DFT results

compound, space group, case, functional, remark, result
PdGeTe, "P213, #198", "neutral palladium antisite on the germanium site (Pd_Ge), periodic cell with 24 atoms", r2SCAN+SOC, -, density of states within about 0.4 eV of the Fermi level 0.356 states/eV per atom
ordered HfS0.25Se0.75Te, "Pm, #6", "neutral selenium vacancy (V_Se) (site 2 of 3), periodic cell with 24 atoms", rev-vdW-DF2, -, density of states within about 0.4 eV of the Fermi level 0.345 states/eV per atom
PdAu3Cu2In3, "P-62m, #189", "(10-10) surface plane, d_slab = 6.6 Å", r2SCAN+SOC, -, density of states within about 0.2 eV of the Fermi level 0.391 states/eV per atom
delafossite LaCuO2, R-3m, "Gd substituting for La, 1 in 13", DD-r2SCANH, -, net spin moment of the cell 7 μB; largest spin moment on one atom 6.904 μB
W4MoS10, R3m, "neutral S vacancy (site 8 of 10), 45-atom cell, from the pure elements", r2SCAN+D3(BJ)-ATM, -, formation energy 3.45 eV
TiIr4Al5, P4/mmm, -, r2SCAN+SOC, -, calculated band gap 0.00 eV
Pd2AuSi4, "R-3m, #166", -, r²SCAN, -, density of states within about 0.4 eV of the Fermi level 0.298 states/eV per atom
YNi2In, "P63/mmc, #194", "(10-10) surface plane, d_slab = 3.8 Å", GGA-PBEsol, -, surface energy 1.74 J/m2
half-Heusler MgCuSb, F-43m, "(110) surface, 10.9 Å film", GGA-PBEsol, -, work function 4.10 eV
Ta2NbSi3C6, "P3m1, #156", -, SOGGA11, -, density of states within about 0.4 eV of the Fermi level 0.219 states/eV per atom
Ti4Fe3Pd, "P4/mmm, #123", "neutral titanium antisite on the iron site (Ti_Fe) (site 2 of 3), periodic cell with 32 atoms", GGA-PBEsol, -, density of states within about 0.4 eV of the Fermi level 0.920 states/eV per atom; spin polarisation near the Fermi level 4.61 %; net spin moment of the cell 1.648 μB; largest spin moment on one atom 0.480 μB
ZrFe4Si2, "P42/mnm, #136", -, r²SCAN, -, density of states within about 0.4 eV of the Fermi level 0.651 states/eV per atom; spin polarisation near the Fermi level -21.16 %; largest spin moment on one atom 2.501 μB
Ba2CaRuO6, Fm-3m, "(110) surface, 11.7 Å film", GGA-PBEsol, not the ground state, calculated band gap 0.00 eV
NaAlSe2, "I4/mcm, #140", "(100) surface plane, d_slab = 3.8 Å", GGA-PBEsol, -, electron affinity 3.10 eV
Al3GaNPAs2, "Cm, #8", -, PET-MAD-S 1.6 (machine-learned potential), -, bulk modulus 93 GPa
Ca9Bi3N2, "P-3m1, #164", "neutral nitrogen vacancy (V_N), periodic cell with 28 atoms", HSE06, -, density of states within about 0.4 eV of the Fermi level 0.396 states/eV per atom
TiRh3, -, "(111)-oriented film, around 13 angstroms thick, outermost rhodium swapped out for iridium", r2SCAN-L, -, work function 4.90 eV
trirutile NiTa2O6, -, "(100) surface plane, d_slab = 9.5 Å", HSE12s, "doubtful: the k-points may have missed a band edge, or a crossing of bands", calculated band gap 4.67 eV
MgNbZn2, P4/mmm, "(110) surface, 6.2 Å film", HSE06, doubtful, density of states within about 0.2 eV of the Fermi level 0.297 states/eV per atom
NbPd3Zn2, "P4/mmm, #123", "tantalum-on-niobium substitution (Ta_Nb), 1/4 substitution", r²SCAN, -, lattice constant a 2.865 Å; lattice constant c 10.70 Å; mean distance from the doped site to its 12 nearest neighbours 2.840 Å; change in volume per atom -0.034 %
PdCu3N, Pm-3m, "B substituting for N, 1 in 7", r²SCAN, -, density of states within about 0.4 eV of the Fermi level 0.184 states/eV per atom
Sc6Se5S, "C2/m, #12", -, r²SCAN, -, lattice constant a 6.659 Å; lattice constant b 11.54 Å; lattice constant c 6.645 Å; density 4.802 g/cm³; mean distance to the nearest neighbour 2.575 Å; β of the conventional cell 109.3 °
Ti2PtCuAl2, "P-6m2, #187", -, r2SCAN+SOC, -, density of states within about 0.2 eV of the Fermi level 0.805 states/eV per atom
BaAuGa, "P213, #198", "(001) surface plane, d_slab = 13.8 Å", HISS, -, calculated band gap 0.00 eV
ordered RuPdSb0.75As0.25, "P-43m, #215", -, MS-B86bl, -, calculated band gap 0.00 eV
ordered In0.5Al0.5Se, "Cc, #9", "(010) surface plane, d_slab = 13.0 Å", HSE06, -, electron affinity 3.57 eV
Sb2Se2Te, "R3m, #160", "nickel-on-antimony substitution (Ni_Sb) (next to 3 Se and 3 Te), 1/14 substitution", PBEsol+SOC, "doubtful: the moment doesn't fit the electron count, so bands are partly filled on this k-mesh", "net spin moment of the cell 1.176 μB; largest spin moment on one atom 0.666 μB; largest orbital moment on one atom, in size 0.056 μB"
Y3InO, "Pm-3m, #221", -, r²SCAN, -, density of states within about 0.4 eV of the Fermi level 0.619 states/eV per atom
CuAlSTe, "Cc, #9", "(010) surface plane, d_slab = 4.0 Å", N12, -, electron affinity 2.85 eV
IrCoCuAl, -, "(110)-oriented film, around 8 angstroms thick, outermost aluminum swapped out for gallium", GGA-PBEsol, -, net magnetic moment 0.37 μB/atom
La2Au3Zn6, "P31m, #157", "neutral gold vacancy (V_Au), 33-atom simulation cell, with respect to the elemental phases", BEEF-vdW, doubtful: it includes the strain energy of another functional's geometry, formation energy 1.15 eV
TlAsTe2, "R3m, #160", -, GGA-PBEsol, without LO-TO splitting, highest zone-center phonon frequency 173 cm-1